First-principles data

Crystal & Space group & System & Theory & Remark & Result & observed \\
\hline
AlTa$_2$O$_6$ & P4$_2$/mnm & gap: HSE06, wavelength: 589, thickness: 500 & an independent-particle absorption spectrum (r2SCAN, shifted to HSE06's gap) & - & computed height of the onset of absorption above the band gap 0.07 eV; refractive index at 589 nm 1.89; birefringence at 589 nm 0.144 & - \\
KMg2FeAlSi3O12 & P1 & - & Boltzmann equation in r2SCAN & without scattering by spins & ratio of the best direction's lattice thermal conductivity to the worst's at 300 K by the Boltzmann equation in r2SCAN 12.72; lattice thermal conductivity in its worst direction at 300 K by the Boltzmann equation in r2SCAN 0.68 W/(m K); mean lattice thermal conductivity at 300 K by the Boltzmann equation in r2SCAN 5.75 W/(m K); mean lattice thermal conductivity in r2SCAN at 300 K in grains of 50 nm 4.3 W/(m K) & - \\
Li$_4$V$_7$O$_{12}$ & C2/m & - & r2SCAN+U & - & net magnetic moment 0.0 μB per atom & - \\
LaCuOSe & P4/nmm & - & r2SCAN & - & electronic permittivity by r2SCAN 7.14 & - \\
LiBe$_2$GaTe$_4$ & I-42m & - & r2SCAN & - & density 4.87 g/cm³; energy above competing phases 34 meV/atom; cohesive energy 3.21 eV/atom & - \\
Hf$_2$Te & P6$_3$/mmc & - & r2SCAN & - & bulk modulus 106 GPa & - \\
trigonal Mg$_3$As$_2$ & - & temperature: 300 & HSE06 & - & lattice thermal conductivity in its best direction at 300 K by the Boltzmann equation in HSE06 2.10 W/(m K); mean lattice thermal conductivity with one isotope of each element at 300 K by the Boltzmann equation in HSE06 1.94 W/(m K); share of the heat-carrying phonons' scattering that is by four-phonon collisions at 300 K by the Boltzmann equation in HSE06 14.3 %; free path beyond which half of the heat is carried at 300 K by the Boltzmann equation in HSE06 8.1 nm; lattice thermal conductivity along a at 300 K by the Boltzmann equation in HSE06 1.83 W/(m K); lattice thermal conductivity along b at 300 K by the Boltzmann equation in HSE06 1.83 W/(m K) & - \\
ZrTe$_4$ & P2$_1$/m & - & r2SCAN & - & density 5.58 g/cm³; energy above competing phases 13 meV/atom; cohesive energy 3.62 eV/atom & - \\
Sc2Co3Al & R-3m & - & r2SCAN & - & volume 15 Å³ per atom & - \\
Nd$_4$AsTe$_3$ & C2/m & - & r2SCAN+rVV10 & - & formation energy -1.8 eV per atom & - \\
Ca$_2$HfO$_4$ & Pbca & - & r2SCAN & - & mean linear thermal expansion at 300 K in the full quasi-harmonic approximation by r2SCAN 7.7 10⁻⁶/K; share of the positive part of the expansion at 300 K that modes with a negative Grüneisen parameter cancel, by r2SCAN 2 %; thermal pressure coefficient from 300 to 1000 K by r2SCAN 3.48 MPa/K & - \\
Zr4CN3 & R-3m & (01-18) surface & r2SCAN & - & work function 2.4 eV & - \\
Li$_2$In$_2$SiS$_6$ & Cc & - & r2SCAN & - & density 3.13 g/cm³; energy above competing phases -9 meV/atom; cohesive energy 3.80 eV/atom & density 3.203 g/cm³ (monoclinic, from X-ray cell) \\
Zn$_4$MnSe$_4$S & Imm2 & - & r2SCAN & - & largest atomic moment 4.19 μB; magnetisation 0.00 T; lead of parallel spins over the best other order -50 meV per magnetic atom & - \\
TlBi25O39 & P1 & - & r2SCAN+rVV10 & - & net magnetic moment 0.0 μB per atom & - \\
Tl2Sn2S3 & C2/c & - & HSE06 & - & formation energy -0.4 eV per atom & - \\